First-principles data

## TiMn2Sb (Fm-3m), Ge substituting for Sb, 1 in 8
DFT (PBEsol) results
density of electronic states g(E) within roughly 0.4 eV on either side of the Fermi level: 0.820 states/eV per atom
degree of spin polarisation around EF: -53.56 %
net μ_spin per cell: 8.506 μB
maximum spin magnetic moment on a single atom: 0.805 μB

## BaMg2Sn2(100) surface (P4/nmm, No. 129), 4.9 Å thick film
DFT (PBEsol) results
remark: doubtful
density of electronic states g(E) within roughly 0.2 eV on either side of the Fermi level: 0.383 states/eV per atom

## BaZn2Al (R-3m, No. 166), neutral vacant Al site, 32 atoms/cell
hybrid DFT (HSE06) results
density of electronic states g(E) within roughly 0.4 eV on either side of the Fermi level: 0.553 states/eV per atom

## CrNi2 (I4/mmm), (001) surface, 10.7 Å film
DFT (PBEsol) results
E_surf: 2.58 J/m^2

## Ti3NbGe8 (C222, No. 21), neutral Ge-on-Ti antisite (site 1 of 2), 24-atom supercell, referenced to the pure elements
rev-vdW-DF2 results
remark: doubtful: it includes the strain energy of another functional's geometry
E_f: 3.90 eV

## Pt3Ni(110) surface (Pmmm, No. 47), 8.8 Å thick film
DFT-LDA results
magnetic moment: 0.34 μB/atom

## LiLa2MoO6 (P21/c, No. 14), neutral vacant Li site, 40 atoms/cell
HSE03 results
calculated width of the largest electronic gap close to EF: 2.162 eV
calculated HOMO-LUMO gap: 1.099 eV
net μ_spin per cell: 3 μB
maximum spin magnetic moment on a single atom: 0.552 μB

## Nb2C (Pnma), Ti substituting for Nb (site 2 of 2), 1 in 16
MACE-MPA-0 (machine-learned potential) results
energy of substitution: -0.28 eV

## K2ZrF6(010) surface (C2/c, No. 15), 11.4 Å thick film
HISS results
electron affinity (EA): 0.56 eV

## La2ScPt4Al3 (P-4m2, No. 115), neutral vacant Pt site (site 3 of 3), 30-atom supercell, referenced to the pure elements
PET-OMAD-S (machine-learned potential) results
E_f: 2.88 eV

## RhPd4Ni4, (100)-oriented slab, around 8 Å in thickness, indices relative to the ordered structure's axes
BEEF-vdW results
degree of spin polarisation around EF: -62.49 %
maximum spin magnetic moment on a single atom: 0.992 μB

## TiTa6W (Pm-3), Mn substituting for Ti, 1 in 4
r2SCAN+rVV10 results
density of electronic states g(E) within roughly 0.4 eV on either side of the Fermi level: 0.887 states/eV per atom
degree of spin polarisation around EF: 3.90 %
net μ_spin per cell: 3.585 μB
maximum spin magnetic moment on a single atom: 3.453 μB

## Y2Pt (Pnma), (001) surface, 13.1 Å film
r2SCAN+D3(BJ)-ATM results
E_vac − EF: 2.82 eV

## YNbN2 (Pnma), (100) surface, 5.6 Å film
AM05 results
electron affinity (EA): 3.29 eV

## HgGa4Sb4Te (R3m, No. 160)
HSEsol results
calculated energy band gap: 0.39 eV

## Mg2Pd5P2 (P4/mmm, No. 123), Li at the Pd position (14-fold site), site fraction 1/20
DFT (r2SCAN) results
a: 4.065 angstrom
c: 8.341 angstrom
mean dopant–neighbour distance over the 14 closest atoms: 2.886 angstrom
per-atom volume change ΔV/V0: 0.084 %

## Ti5IrGa2 (I4/mmm), (100) surface, 11.3 Å film
MS1 results
E_vac − EF: 4.49 eV

## WCrB (Pnma), (100) surface, 8.8 Å film
DFT (r2SCAN) results
density of electronic states g(E) within roughly 0.2 eV on either side of the Fermi level: 0.647 states/eV per atom

## Nb6FeSn (Pm-3, No. 200), Sb at the Sn position, site fraction 1/4
r2SCAN+rVV10 results
remark: doubtful: the cells may be in different spin or electronic states, so their differences needn't come from the stated change
density of electronic states g(E) within roughly 0.4 eV on either side of the Fermi level: 0.920 states/eV per atom

## Ca2Mg3Ga (R-3m, No. 166), neutral vacant Mg site, 24 atoms/cell
DFT-LDA results
density of electronic states g(E) within roughly 0.4 eV on either side of the Fermi level: 0.631 states/eV per atom

## HfAu5(100) surface (Cmmm, No. 65), 13.0 Å thick film
DFT (PBEsol) results
E_surf: 1.24 J/m^2

## Sn2AsTe (R3m)
r2SCAN+rVV10 results
density of electronic states g(E) within roughly 0.2 eV on either side of the Fermi level: 0.496 states/eV per atom
mean carrier speed at the Fermi energy: 5.968 10⁵ m/s

## Sc4Ni6SiGe (P-3m1)
hybrid DFT (HSE06) results
density of electronic states g(E) within roughly 0.4 eV on either side of the Fermi level: 0.343 states/eV per atom

## UCuSb2(100) surface (P4/nmm, No. 129), 6.4 Å thick film
DFT (PBEsol) results
density of electronic states g(E) within roughly 0.2 eV on either side of the Fermi level: 2.014 states/eV per atom
degree of spin polarisation around EF: 83.55 %
maximum spin magnetic moment on a single atom: 2.188 μB

## Cs2MgI4(100) surface (I4/mmm, No. 139), 8.7 Å thick film
HSE03 results
electron affinity (EA): 2.34 eV

## Fr2ThI6(10-10) surface (P-3m1, No. 164), 14.5 Å thick film
hybrid DFT (HSE06) results
calculated energy band gap: 4.17 eV

## Ba2Mn3As2O2(100) surface (I4/mmm, No. 139), 5.9 Å thick film
DFT (PBEsol) results
remark: not the ground state
E_vac − EF: 2.85 eV

## Nb2Mo2S3Se5 (Cm)
r2SCAN+D3(BJ) results
density of electronic states g(E) within roughly 0.4 eV on either side of the Fermi level: 0.325 states/eV per atom

## ScPd5Ag2(100) surface (I4/mmm, No. 139), 6.0 Å thick film
hybrid DFT (HSE06) results
remark: doubtful: it includes the strain energy of another functional's geometry
E_surf: 1.38 J/m^2

## CaMgAg4 (F-43m), Au substituting for Mg, 1 in 4
LDA (VWN) results
density of electronic states g(E) within roughly 0.4 eV on either side of the Fermi level: 0.464 states/eV per atom

## CdZnSSe(100) surface (Pmn21, No. 31), 14.2 Å thick film
DFT (PBEsol) results
E_surf: 0.37 J/m^2

## Zr8Bi (I4/mmm, No. 139)
DFT (PBEsol) results
formation energy per atom: -0.13 eV atom⁻¹